DFT results

Mo1 N2 V1 in P-6m2, (11-20)-oriented surface, 6.9 Å film by GGA-PBEsol => electron work function 3.9 eV
Sr2OS in R-3m, (11-20) surface, 5.9 Å film by GGA-PBE => ionisation energy 3.3 eV